DFT results

When carbon tetraiodide in I4̄2m is calculated with r2SCAN+D4, the net magnetization is 0.0 μB/atom.
When Cs₂HgSnS₄ in I4̄2m is calculated with r2SCAN+rVV10, the net magnetization is 0.0 μB/atom.
When BaCrSb in P4/nmm is calculated with r2SCAN+rVV10, the net magnetization is 0.0 μB/atom.
We ran r2SCAN+U on RbFe(SO₄)₂ in C2/m and found that its net magnetization is 0.0 μB/atom.
We ran r2SCAN+rVV10 on BiThN₂I in Cmcm and found that its net magnetization is 0.0 μB/atom.
We ran r²SCAN on Na₂BaGeO₄ in I4̄2m and found that its net magnetization is 0.0 μB/atom.
We ran HSE06 on Ba₂PbWO₆ in R3̄ and found that its net magnetization is 0.0 μB/atom.
When barium fluorochloride in F4̄3m is calculated with r2SCAN0, the net magnetization is 0.0 μB/atom.
We ran r2SCAN+rVV10 on 1T-hafnium disulfide in P3̄m1 and found that its net magnetization is 0.0 μB/atom.
When CsAgLaBrCl₄ in Ima2 is calculated with r2SCAN+rVV10, the net magnetization is 0.0 μB/atom.
When LuHfN₂ in R3̄m is calculated with r²SCAN, the net magnetization is 0.0 μB/atom.
When Ru₈B₇P in Amm2 is calculated with r²SCAN, the net magnetization is 0.0 μB/atom.
We ran r2SCAN+U on Fe2AlVO6 in P1 and found that its net magnetization is 0.0 μB/atom.
When (N₄H₄)(Cl₂)₂ in P1̄ is calculated with r2SCAN+rVV10, the net magnetization is 0.0 μB/atom.
We ran r²SCAN on RbLaOsO₄ in P4/nmm and found that its net magnetization is 0.3 μB/atom.
When Mn5Cl8 in R-3m is calculated with r2SCAN+U+rVV10, the net magnetization is 0.0 μB/atom.
We ran r²SCAN on NaWSbO6 in P21 and found that its net magnetization is 0.0 μB/atom.
We ran r²SCAN on Sc₃Ga₂Si in Cmcm and found that its net magnetization is 0.0 μB/atom.
We ran r2SCAN+rVV10 on PbBe(OH)₄ in P2₁ and found that its net magnetization is 0.0 μB/atom.
We ran PBE on NpPd₂Sb₂ in I4/mmm and found that its net magnetization is 0.0 μB/atom.
We ran r2SCAN+rVV10 on K₃LuBr₆ in C2/c and found that its net magnetization is 0.0 μB/atom.
When hexagonal MnCoGe in P6₃/mmc is calculated with PBE, the net magnetization is 0.0 μB/atom. When MnCoGe (P63/mmc) is measured, the saturation moment per atom is 0.92 μB (Ni2In type, approximate).
When YCo₃Ni₂ in P6/mmm is calculated with r2SCAN+rVV10, the net magnetization is 1.0 μB/atom.
When Rb₁₃Fe₄O₁₇ in P1 is calculated with r2SCAN+U (remark: the magnetic order is undecided), the net magnetization is 0.3 μB/atom.
When Tl₂AgBSe₄ in P1̄ is calculated with PBEsol, the net magnetization is 0.0 μB/atom.
When Cs2NiO2 in R-3m is calculated with r²SCAN (remark: the magnetic order is undecided), the net magnetization is 0.4 μB/atom.
We ran r2SCAN+rVV10 on CsRb2P in P63mc and found that its net magnetization is 0.0 μB/atom.
We ran r²SCAN on RbMn₃O₆ in P2/m and found that its net magnetization is 0.0 μB/atom.
When KCd(NO₂)₃ in R3 is calculated with r²SCAN, the net magnetization is 0.0 μB/atom.
We ran r2SCANh on Ca3BN3 in P4/mmm and found that its net magnetization is 0.0 μB/atom.
When CsKO in F4̄3m is calculated with r2SCAN+rVV10, the net magnetization is 0.0 μB/atom.
We ran r2SCAN+U on Na₂CoF₄ in Fd3̄m and found that its net magnetization is 0.0 μB/atom.